First-principles data

Formula & Case & Functional & Remark & Result \\
\hline
bare (100) surface of MgO & ordered monolayer of the alcohol C18H38O (R-OH → RO* + H*, R = octadecyl, H* on a surface anion), 3.79 molecules per nm², 1 per cell & rev-vdW-DF2 & protons moved, so the layer isn't quite the equation's product & number of gauche bonds in the tails 0 per cell; mean number of bonds to the surface 1 per molecule; bond length from the molecule's O to the surface's Mg 2.19 Å \\
bare Ni(111) & ordered monolayer of the alkyne C12H5F17 (R-C≡CH → RCC* + ½ H2, R = 1H,1H,2H,2H-perfluorodecyl), 2.4 molecules per nm², 1 per cell & rev-vdW-DF2 & - & number of gauche bonds in the tails 0 per cell; mean number of bonds to the surface 6 per molecule; mean bond length from the molecule's C to the surface's Ni 1.98 Å \\
bare CoSi2(111), ending in a Si-Co-Si trilayer & ordered monolayer of the carboxylic acid C11H5F17O2 (R-COOH → RCOO* + ½ H2, R = 1H,1H,2H,2H-perfluorodecyl), 2.73 molecules per nm², 1 per cell & rev-vdW-DF2 & - & number of gauche bonds in the tails 1 per cell; mean number of bonds to the surface 2 per molecule; bond length from the molecule's O to the surface's Si 1.80 Å; bond length from the molecule's O to the surface's Co 2.04 Å \\
bare Nb(110) & ordered monolayer of the thiol C18H38S (R-SH → RS* + ½ H2, R = octadecyl), 4.34 molecules per nm², 1 per cell & rev-vdW-DF2 & - & number of gauche bonds in the tails 0 per cell; mean number of bonds to the surface 4 per molecule; mean bond length from the molecule's S to the surface's Nb 2.59 Å \\
bare θ-TaN(0001), ending in Ta & ordered monolayer of the thiol C12H26S (R-SH → RS* + ½ H2, R = dodecyl), 3.84 molecules per nm², 2 per cell & rev-vdW-DF2 & - & number of gauche bonds in the tails 0 per cell; mean number of bonds to the surface 3 per molecule; mean bond length from the molecule's S to the surface's Ta 2.54 Å \\
bare WC(0001), ending in W & ordered monolayer of the carboxylic acid C13H26O2 (R-COOH → RCOO* + ½ H2, R = dodecyl), 4.55 molecules per nm², 1 per cell & rev-vdW-DF2 & a carboxylate has bent over, and binds through its carbon too & number of gauche bonds in the tails 0 per cell; mean number of bonds to the surface 5 per molecule; mean bond length from the molecule's O to the surface's W 2.01 Å; mean bond length from the molecule's C to the surface's W 2.49 Å \\
clean cobalt (0001) surface & ordered monolayer of the alcohol C10H5F17O (R-OH → RO* + ½ H2, R = 1H,1H,2H,2H-perfluorodecyl), 2.72 molecules per nm², 1 per cell & rev-vdW-DF2 & - & number of gauche bonds in the tails 0 per cell; mean number of bonds to the surface 3 per molecule; mean bond length from the molecule's O to the surface's Co 1.99 Å \\
bare tetragonal SrTiO3(001), TiO2-ended & ordered monolayer of the alcohol C18H38O (R-OH → RO* + H*, R = octadecyl, H* on a surface anion), 4.95 molecules per nm², 3 per cell & rev-vdW-DF2 & protons moved, so the layer isn't quite the equation's product & number of gauche bonds in the tails 0 per cell; mean number of bonds to the surface 1 per molecule; mean bond length from the molecule's O to the surface's Ti 1.99 Å \\
bare Ag(111) & ordered monolayer of the sulfonic acid C12H26O3S (R-SO3H → RSO3* + ½ H2, R = dodecyl), 3.97 molecules per nm², 2 per cell & rev-vdW-DF2 & - & number of gauche bonds in the tails 0 per cell; mean number of bonds to the surface 3 per molecule; mean bond length from the molecule's O to the surface's Ag 2.33 Å \\
clean platinum (111) surface & ordered monolayer of the sulfonic acid C8H18O3S (R-SO3H → RSO3* + ½ H2, R = octyl), 4.28 molecules per nm², 2 per cell & rev-vdW-DF2 & includes a rearrangement of the surface & number of gauche bonds in the tails 0 per cell; mean number of bonds to the surface 2.5 per molecule; mean bond length from the molecule's O to the surface's Pt 2.23 Å \\
clean copper (100) surface & ordered monolayer of the sulfonic acid C10H5F17O3S (R-SO3H → RSO3* + ½ H2, R = 1H,1H,2H,2H-perfluorodecyl), 2.25 molecules per nm², 1 per cell & rev-vdW-DF2 & - & number of gauche bonds in the tails 0 per cell; mean number of bonds to the surface 4 per molecule; mean bond length from the molecule's O to the surface's Cu 2.21 Å \\
diamond(111) with complete H termination of the top C atoms, one H each & ordered monolayer of the alkyne C6H10 (C-H* + R-C≡CH → C-CH=CHR*, R = butyl), 4.56 molecules per nm², 1 per cell & rev-vdW-DF2 & - & number of gauche bonds in the tails 0 per cell; mean number of bonds to the surface 1 per molecule; bond length from the molecule's C to the surface's C 1.53 Å \\
bare (110) surface of NiAl & ordered monolayer of the carboxylic acid C7H5F9O2 (R-COOH → RCOO* + ½ H2, R = 1H,1H,2H,2H-perfluorohexyl), 2.89 molecules per nm², 1 per cell & rev-vdW-DF2 & - & number of gauche bonds in the tails 0 per cell; mean number of bonds to the surface 2 per molecule; mean bond length from the molecule's O to the surface's Al 1.90 Å \\
hydroxylated wurtzite ZnO(0001), with 5.6 bridging OH per nm² & ordered monolayer of the aminosilane C12H29NSi (O-H* + R-SiMe2(NMe2) → O-SiMe2R* + HNMe2, R = octyl), 2.77 molecules per nm², 1 per cell & rev-vdW-DF2 & the polar slab has an unscreened field & number of gauche bonds in the tails 0 per cell; mean number of bonds to the surface 1 per molecule; bond length from the molecule's Si to the surface's O 1.65 Å \\
bare Ga$_{2}$O$_{3}$(010) in its β phase & ordered monolayer of the phosphonic acid C12H27O3P (R-PO(OH)2 → RPO3H* + H*, R = dodecyl, H* on a surface anion), 2.91 molecules per nm², 2 per cell & rev-vdW-DF2 & protons moved, so the layer isn't quite the equation's product; includes a rearrangement of the surface & number of gauche bonds in the tails 0 per cell; mean number of bonds to the surface 2.5 per molecule; mean bond length from the molecule's O to the surface's Ga 1.99 Å \\
bare (100) surface of ZrN & ordered monolayer of the thiol C12H26S (R-SH → RS* + ½ H2, R = dodecyl), 4.77 molecules per nm², 1 per cell & rev-vdW-DF2 & - & number of gauche bonds in the tails 0 per cell; mean number of bonds to the surface 2 per molecule; mean bond length from the molecule's S to the surface's Zr 2.73 Å \\